Simulation summary

With DFT (PBEsol), we obtain for WMoO6 (space group P4mm) (-2.4% biaxial strain in the (001) plane, other dimensions held) (remark: doubtful) a frequency of the lowest Γ-point optical mode (negative values denote imaginary frequencies) of -380.9 1/cm.
Calculations on KLuS2 (space group R-3m) (+3% biaxial strain in the (10-10) plane) with DFT (PBEsol) yield a frequency of the lowest Γ-point optical mode (negative values denote imaginary frequencies) of 85.67 1/cm, an average ε<sub>∞</sub> of 5.037 and a zero-frequency electronic refractive index (directional average) of 2.244.
With PET-OMat-S+D3(BJ) (machine-learned potential), we obtain for hexagonal AlBNP (space group P-6m2) (+1.5% biaxial strain in the (0001) plane) a frequency of the lowest Γ-point optical mode (negative values denote imaginary frequencies) of 46.38 1/cm.
Calculations on hexagonal trititanium aluminide (Ti<sub>3</sub>Al) (space group P6<sub>3</sub>/mmc) (-0.75% biaxial strain in the (0001) plane) with EAM (force field) yield a frequency of the lowest Γ-point optical mode (negative values denote imaginary frequencies) of 136.6 1/cm.